At the HSE level, the tellurium–arsenic complex (Te_{Si}–As_{Si}) in silicon (Si) (ground-state configuration in each charge state) shows a formation energy relative to the unstrained crystal at -1.5% hydrostatic volume strain, charge +1, Fermi energy at the valence band edge of 139 meV, a formation energy relative to the unstrained crystal at +1.5% hydrostatic volume strain, charge +1, Fermi energy at the valence band edge of -138 meV, a formation energy shift for q = +1 at EF = EV under -2% in-plane biaxial strain on (001), energetically preferred orientation of 304 meV, a formation energy shift for q = +1 at EF = EV under +2% in-plane biaxial strain on (001), energetically preferred orientation of -85 meV, a change in defect formation energy at -1% strain under uniaxial stress along [110] for charge state +1, most favorable orientation, Fermi level at the VBM of 99 meV and a change in defect formation energy at +1% strain under uniaxial stress along [110] for charge state +1, most favorable orientation, Fermi level at the VBM of -45 meV.
At the HSE level, the zinc–beryllium complex (Zn_{Ga}–Be_{Ga}) in beta-gallium(III) oxide (C2/m) (ground-state configuration in each charge state) (remark: the pair may not be bound; not checked against measurements) shows a formation energy relative to the unstrained crystal at -1.5% hydrostatic volume strain, charge -2, Fermi energy at the valence band edge of -43 meV, a formation energy relative to the unstrained crystal at +1.5% hydrostatic volume strain, charge -2, Fermi energy at the valence band edge of 30 meV, an E_form(ε_biax = -2%) − E_form(ε_biax = 0), (001) plane, q = -2, EF = EV of -80 meV, an E_form(ε_biax = +2%) − E_form(ε_biax = 0), (001) plane, q = -2, EF = EV of -167 meV, a formation energy change ΔE_form at the VBM for defect charge -2 (uniaxial stress ∥ [100], -1% strain) of 7 meV and a formation energy change ΔE_form at the VBM for defect charge -2 (uniaxial stress ∥ [100], +1% strain) of -15 meV.
At the HSE level, the fluorine–aluminum complex (F_{O}–Al_{Mg}) in magnesia (MgO) (ground-state configuration in each charge state) (remark: the pair may not be bound; not checked against measurements) shows a formation energy relative to the unstrained crystal at -1.5% hydrostatic volume strain, charge +2, Fermi energy at the valence band edge of 17 meV, a formation energy relative to the unstrained crystal at +1.5% hydrostatic volume strain, charge +2, Fermi energy at the valence band edge of -18 meV, a formation energy shift for q = +2 at EF = EV under -2% in-plane biaxial strain on (001), energetically preferred orientation of 74 meV, a formation energy shift for q = +2 at EF = EV under +2% in-plane biaxial strain on (001), energetically preferred orientation of -18 meV, a change in defect formation energy at -1% strain under uniaxial stress along [110] for charge state +2, most favorable orientation, Fermi level at the VBM of 62 meV and a change in defect formation energy at +1% strain under uniaxial stress along [110] for charge state +2, most favorable orientation, Fermi level at the VBM of 77 meV.
At the HSE level, the zinc–sodium complex (Zn_{Cu}–Na_{Cu}) in cuprite (copper(I) oxide) (ground-state configuration in each charge state) (remark: the supercell may bias an open shell's anisotropy; it may have changed its form; not checked against measurements) shows a formation energy relative to the unstrained crystal at -1.5% hydrostatic volume strain, defect charge 0 of 84 meV.
At the HSE level, the yttrium–magnesium complex (Y_{Zr}–Mg_{Hf}) in ordered Hf0.5Zr0.5O2 (Pc) (alloy with ordered site occupancies, energetically preferred defect structure taken separately for each charge) (remark: the pair may not be bound; not checked against measurements) shows a formation energy relative to the unstrained crystal at -1.5% hydrostatic volume strain, charge -3, Fermi energy at the valence band edge of 205 meV, a formation energy relative to the unstrained crystal at +1.5% hydrostatic volume strain, charge -3, Fermi energy at the valence band edge of -197 meV, an E_form(ε_biax = -2%) − E_form(ε_biax = 0), (001) plane, q = -3, EF = EV of 260 meV, an E_form(ε_biax = +2%) − E_form(ε_biax = 0), (001) plane, q = -3, EF = EV of -299 meV, a formation energy change ΔE_form at the VBM for defect charge -3 (uniaxial stress ∥ [100], -1% strain) of -24 meV and a formation energy change ΔE_form at the VBM for defect charge -3 (uniaxial stress ∥ [100], +1% strain) of 15 meV.
At the HSE level, the oxygen–aluminum complex (O_{i}–Al_{Ge}) in germanium (Ge) (ground-state configuration in each charge state) shows a formation energy relative to the unstrained crystal at -1.5% hydrostatic volume strain, charge -1, Fermi energy at the valence band edge of 109 meV, a formation energy relative to the unstrained crystal at +1.5% hydrostatic volume strain, charge -1, Fermi energy at the valence band edge of -109 meV, a formation energy shift for q = -1 at EF = EV under -2% in-plane biaxial strain on (001), energetically preferred orientation of 75 meV, a formation energy shift for q = -1 at EF = EV under +2% in-plane biaxial strain on (001), energetically preferred orientation of -372 meV, a change in defect formation energy at -1% strain under uniaxial stress along [110] for charge state -1, most favorable orientation, Fermi level at the VBM of -56 meV and a change in defect formation energy at +1% strain under uniaxial stress along [110] for charge state -1, most favorable orientation, Fermi level at the VBM of -125 meV.
At the HSE level, the molybdenum interstitial in gallium(III) arsenide (GaAs) (ground-state configuration in each charge state) shows a formation energy relative to the unstrained crystal at -1.5% hydrostatic volume strain, charge +1, Fermi energy at the valence band edge of 59 meV, a formation energy relative to the unstrained crystal at +1.5% hydrostatic volume strain, charge +1, Fermi energy at the valence band edge of -54 meV, a formation energy shift for q = +1 at EF = EV under -2% in-plane biaxial strain on (001), energetically preferred orientation of 157 meV, a formation energy shift for q = +1 at EF = EV under +2% in-plane biaxial strain on (001), energetically preferred orientation of 46 meV, a change in defect formation energy at -1% strain under uniaxial stress along [110] for charge state +1, most favorable orientation, Fermi level at the VBM of 73 meV and a change in defect formation energy at +1% strain under uniaxial stress along [110] for charge state +1, most favorable orientation, Fermi level at the VBM of 3 meV.
At the HSE level, the calcium–calcium complex (Ca_{Al}–Ca_{Al}) in aluminum nitride (AlN) (ground-state configuration in each charge state) (remark: not checked against measurements) shows a formation energy relative to the unstrained crystal at -1.5% hydrostatic volume strain, defect charge 0 of 479 meV, a formation energy relative to the unstrained crystal at +1.5% hydrostatic volume strain, defect charge 0 of -472 meV, a formation enthalpy change of the defect in charge state 0 with -2% equibiaxial strain in the (001) plane of 1127 meV, a formation enthalpy change of the defect in charge state 0 with +2% equibiaxial strain in the (001) plane of -1182 meV, a strain-induced shift in formation energy for the lowest-energy defect orientation, uniaxial stress along [100], -1% strain, q = 0 of 187 meV and a strain-induced shift in formation energy for the lowest-energy defect orientation, uniaxial stress along [100], +1% strain, q = 0 of -222 meV.
At the HSE level, Au on Ge's site in rutile GeO2 (P42/mnm) (in its lowest form at each charge) (remark: not checked against measurements) shows a formation energy relative to the unstrained crystal at -1.5% hydrostatic volume strain, charge +1, Fermi energy at the valence band edge of 129 meV, a formation energy relative to the unstrained crystal at +1.5% hydrostatic volume strain, charge +1, Fermi energy at the valence band edge of -125 meV, an E_form(ε_biax = -2%) − E_form(ε_biax = 0), (001) plane, q = +1, EF = EV of 140 meV, an E_form(ε_biax = +2%) − E_form(ε_biax = 0), (001) plane, q = +1, EF = EV of -114 meV, a formation energy change ΔE_form at the VBM for defect charge +1 (uniaxial stress ∥ [100], -1% strain) of 8 meV and a formation energy change ΔE_form at the VBM for defect charge +1 (uniaxial stress ∥ [100], +1% strain) of -26 meV.
At the HSE level, the silicon–calcium complex (Si_{Y}–Ca_{Y}) in cubic yttria (ground-state configuration in each charge state) (remark: not checked against measurements) shows a formation energy relative to the unstrained crystal at -1.5% hydrostatic volume strain, defect charge 0 of -143 meV, a formation energy relative to the unstrained crystal at +1.5% hydrostatic volume strain, defect charge 0 of 125 meV, a ΔEf at -2% biaxial strain in the (001) plane, lowest-energy defect orientation, q = 0 of -307 meV, a ΔEf at +2% biaxial strain in the (001) plane, lowest-energy defect orientation, q = 0 of 23 meV, a strain-induced shift in formation energy for the lowest-energy defect orientation, uniaxial stress along [110], -1% strain, q = 0 of -59 meV and a strain-induced shift in formation energy for the lowest-energy defect orientation, uniaxial stress along [110], +1% strain, q = 0 of -5 meV.
According to HSE, the hydrogen–hafnium complex (H_{i}–Hf_{Si}) in low quartz (silicon dioxide) (ground-state configuration in each charge state) (remark: not checked against measurements) has a formation energy relative to the unstrained crystal at -1.5% hydrostatic volume strain, charge -1, Fermi energy at the valence band edge of 91 meV, a formation energy relative to the unstrained crystal at +1.5% hydrostatic volume strain, charge -1, Fermi energy at the valence band edge of -86 meV, an E_form(ε_biax = -2%) − E_form(ε_biax = 0), (001) plane, q = -1, EF = EV of 200 meV, an E_form(ε_biax = +2%) − E_form(ε_biax = 0), (001) plane, q = -1, EF = EV of -168 meV, a change in defect formation energy at -1% strain under uniaxial stress along [100] for charge state -1, most favorable orientation, Fermi level at the VBM of 11 meV and a change in defect formation energy at +1% strain under uniaxial stress along [100] for charge state -1, most favorable orientation, Fermi level at the VBM of -83 meV.
According to HSE, the vacancy–scandium complex (v_{O}–Sc_{Hf}) in o-hafnia (Pca21) (ground-state configuration in each charge state) (remark: the supercell may bias an open shell's anisotropy; not checked against measurements) has a formation energy relative to the unstrained crystal at -1.5% hydrostatic volume strain, defect charge 0 of -19 meV, a formation energy relative to the unstrained crystal at +1.5% hydrostatic volume strain, defect charge 0 of 11 meV, a formation enthalpy change of the defect in charge state 0 with -2% equibiaxial strain in the (001) plane of -131 meV, a formation enthalpy change of the defect in charge state 0 with +2% equibiaxial strain in the (001) plane of 54 meV, a ΔEf (q = 0) at -1% strain under uniaxial stress along [100] of -27 meV and a ΔEf (q = 0) at +1% strain under uniaxial stress along [100] of 21 meV.
At the HSE level, the phosphorus–fluorine complex (P_{Si}–F_{O}) in zircon (ZrSiO4) (ground-state configuration in each charge state) (remark: the pair may not be bound; not checked against measurements) shows a formation energy relative to the unstrained crystal at -1.5% hydrostatic volume strain, charge +2, Fermi energy at the valence band edge of 33 meV, a formation energy relative to the unstrained crystal at +1.5% hydrostatic volume strain, charge +2, Fermi energy at the valence band edge of -37 meV, an E_form(ε_biax = -2%) − E_form(ε_biax = 0), (001) plane, q = +2, EF = EV of 73 meV, an E_form(ε_biax = +2%) − E_form(ε_biax = 0), (001) plane, q = +2, EF = EV of -77 meV, a change in defect formation energy at -1% strain under uniaxial stress along [100] for charge state +2, most favorable orientation, Fermi level at the VBM of -9 meV and a change in defect formation energy at +1% strain under uniaxial stress along [100] for charge state +2, most favorable orientation, Fermi level at the VBM of -49 meV.
At the HSE level, the fluorine–zinc complex (F_{i}–Zn_{Ga}) in gallium(III) nitride (GaN) (ground-state configuration in each charge state) (remark: the pair may not be bound; not checked against measurements) shows a formation energy relative to the unstrained crystal at -1.5% hydrostatic volume strain, charge -2, Fermi energy at the valence band edge of 209 meV, a formation energy relative to the unstrained crystal at +1.5% hydrostatic volume strain, charge -2, Fermi energy at the valence band edge of -205 meV, an E_form(ε_biax = -2%) − E_form(ε_biax = 0), (001) plane, q = -2, EF = EV of 312 meV, an E_form(ε_biax = +2%) − E_form(ε_biax = 0), (001) plane, q = -2, EF = EV of -607 meV, a change in defect formation energy at -1% strain under uniaxial stress along [100] for charge state -2, most favorable orientation, Fermi level at the VBM of -24 meV and a change in defect formation energy at +1% strain under uniaxial stress along [100] for charge state -2, most favorable orientation, Fermi level at the VBM of -135 meV.
At the HSE level, the fluorine–aluminum complex (F_{O}–Al_{Si}) in sinoite (disilicon dinitride oxide) (ground-state configuration in each charge state) (remark: the pair may not be bound; not checked against measurements) shows a formation energy relative to the unstrained crystal at -1.5% hydrostatic volume strain, charge -2, Fermi energy at the valence band edge of 110 meV, a formation energy relative to the unstrained crystal at +1.5% hydrostatic volume strain, charge -2, Fermi energy at the valence band edge of -89 meV, an E_form(ε_biax = -2%) − E_form(ε_biax = 0), (001) plane, q = -2, EF = EV of 221 meV, an E_form(ε_biax = +2%) − E_form(ε_biax = 0), (001) plane, q = -2, EF = EV of -112 meV, a formation energy change ΔE_form at the VBM for defect charge -2 (uniaxial stress ∥ [100], -1% strain) of 22 meV and a formation energy change ΔE_form at the VBM for defect charge -2 (uniaxial stress ∥ [100], +1% strain) of -32 meV.
According to HSE, the scandium–boron complex (Sc_{Si}–B_{C}) in 4H-silicon carbide (ground-state configuration in each charge state) (remark: not checked against measurements) has a formation energy relative to the unstrained crystal at -1.5% hydrostatic volume strain, charge -1, Fermi energy at the valence band edge of 296 meV, a formation energy relative to the unstrained crystal at +1.5% hydrostatic volume strain, charge -1, Fermi energy at the valence band edge of -292 meV, an E_form(ε_biax = -2%) − E_form(ε_biax = 0), (001) plane, q = -1, EF = EV of 624 meV, an E_form(ε_biax = +2%) − E_form(ε_biax = 0), (001) plane, q = -1, EF = EV of -839 meV, a change in defect formation energy at -1% strain under uniaxial stress along [100] for charge state -1, most favorable orientation, Fermi level at the VBM of 44 meV and a change in defect formation energy at +1% strain under uniaxial stress along [100] for charge state -1, most favorable orientation, Fermi level at the VBM of -235 meV.
According to HSE, the fluorine–chlorine complex (F_{O}–Cl_{O}) in alpha-aluminum oxide (R-3c) (ground-state configuration in each charge state) (remark: not checked against measurements) has a formation energy relative to the unstrained crystal at -1.5% hydrostatic volume strain, charge -2, Fermi energy at the valence band edge of 674 meV, a formation energy relative to the unstrained crystal at +1.5% hydrostatic volume strain, charge -2, Fermi energy at the valence band edge of -674 meV, an E_form(ε_biax = -2%) − E_form(ε_biax = 0), (001) plane, q = -2, EF = EV of 1477 meV, an E_form(ε_biax = +2%) − E_form(ε_biax = 0), (001) plane, q = -2, EF = EV of -2091 meV, a change in defect formation energy at -1% strain under uniaxial stress along [100] for charge state -2, most favorable orientation, Fermi level at the VBM of 132 meV and a change in defect formation energy at +1% strain under uniaxial stress along [100] for charge state -2, most favorable orientation, Fermi level at the VBM of -472 meV.
At the HSE level, a vacancy of Te next to a vacancy of Te in ZnTe (F-43m) (in its lowest form at each charge) (remark: the pair may not be bound; not checked against measurements) shows a formation energy relative to the unstrained crystal at -1.5% hydrostatic volume strain, charge +4, Fermi energy at the valence band edge of 320 meV, a formation energy relative to the unstrained crystal at +1.5% hydrostatic volume strain, charge +4, Fermi energy at the valence band edge of -325 meV, a formation energy shift for q = +4 at EF = EV under -2% in-plane biaxial strain on (001), energetically preferred orientation of 579 meV, a formation energy shift for q = +4 at EF = EV under +2% in-plane biaxial strain on (001), energetically preferred orientation of -64 meV, a change in defect formation energy at -1% strain under uniaxial stress along [110] for charge state +4, most favorable orientation, Fermi level at the VBM of 277 meV and a change in defect formation energy at +1% strain under uniaxial stress along [110] for charge state +4, most favorable orientation, Fermi level at the VBM of -9 meV.